Heusler HoCu₂In (110) surface, 4.6-Å-thick slab
functional: GGA-PBEsol
largest spin moment on one atom: 3.455 μB